First-principles data

[PBEsol ΔSCF on r2SCAN+rVV10 geometries] hydroxylated anatase TiO2(001), with 4.7 terminal OH per nm², Ti atom (in C8H20N2Ti; bonded to 2 N, and to 2 O of the surface) of the adsorbed product of the step O-H* + O-Ti(NEt2)3* → (O)2Ti(NEt2)2* + HNEt2 (earlier: Ti(NEt2)4 binds at O-H and loses NEt2 as HNEt2), coverage 0.78 per nm² (remark: its lab check passed, but had no case like this; the real surface's full reconstruction is left out; its calibration, in a metal, may not carry over; the product may have lower forms; less sure for a transition metal in a compound): Ti 2p3/2 core ionization energy (relative to the vacuum level of the surface with no adsorbate, calibrated using one experimental peak) = 461.58 eV